First-principles data

Q: What does harmonic transition-state theory on RPBE//rev-vdW-DF2 give for the reaction Mo(NH2)Cl* → MoCl* + NH2* on Mo/N-terminated β-Mo2N(001)?
A: The log10 of the reverse rate constant in s⁻¹ at 300 °C, per site at unit coverages is 9.2.